{"formula": "ScSnTaO6", "sg": "P42nm", "xc": "DFT (r2SCAN)", "dE_g/dP [meV/GPa]": 13.9, "calculated volume deformation potential of the band gap a_V [eV]": -2.91, "calculated volume deformation potential of the minimum direct band gap [eV]": -2.91, "bulk modulus B [GPa]": 209}
{"formula": "Nd3NiAlS7", "sg": "P6_3, no. 173", "xc": "DFT (r2SCAN)", "remark": "4f levels left out; 4f moments left out", "dE_g/dP [meV/GPa]": -24.3, "calculated volume deformation potential of the band gap a_V [eV]": 1.56, "calculated volume deformation potential of the minimum direct band gap [eV]": 0.99, "logarithmic derivative of the magnetic moment with respect to volume": 0.10, "bulk modulus B [GPa]": 64.0}
{"formula": "Li4(BH4)(NH2)3", "sg": "I2_13, no. 199", "xc": "DFT (r2SCAN)", "dE_g/dP [meV/GPa]": 109, "calculated volume deformation potential of the band gap a_V [eV]": -2.59, "calculated volume deformation potential of the minimum direct band gap [eV]": -2.84, "bulk modulus B [GPa]": 23.8}
{"formula": "Ba3YFe2O9", "sg": "P3m1", "xc": "r²SCAN+U", "dE_g/dP [meV/GPa]": -6.8, "calculated volume deformation potential of the band gap a_V [eV]": 0.80, "logarithmic derivative of the magnetic moment with respect to volume": 0.52, "bulk modulus B [GPa]": 119}
{"formula": "Ca5Co2N6", "sg": "C2/c", "xc": "DFT (r2SCAN)", "dE_g/dP [meV/GPa]": -10.4, "calculated volume deformation potential of the band gap a_V [eV]": 1.00, "logarithmic derivative of the magnetic moment with respect to volume": 0.41, "bulk modulus B [GPa]": 96.3}
{"formula": "silver monoxide", "sg": "P2_1/c, no. 14", "xc": "DFT (r2SCAN)", "dE_g/dP [meV/GPa]": -22.8, "calculated volume deformation potential of the band gap a_V [eV]": 1.66, "calculated volume deformation potential of the minimum direct band gap [eV]": 0.40, "bulk modulus B [GPa]": 72.8}
{"formula": "monazite-type calcium selenate", "xc": "DFT (r2SCAN)", "dE_g/dP [meV/GPa]": 40.2, "calculated volume deformation potential of the band gap a_V [eV]": -2.80, "calculated volume deformation potential of the minimum direct band gap [eV]": -2.80, "bulk modulus B [GPa]": 69.6}
{"formula": "NaNbO2", "sg": "P6_3/mmc, no. 194", "xc": "DFT (r2SCAN)", "dE_g/dP [meV/GPa]": 16.1, "calculated volume deformation potential of the band gap a_V [eV]": -2.55, "calculated volume deformation potential of the minimum direct band gap [eV]": -1.24, "bulk modulus B [GPa]": 158}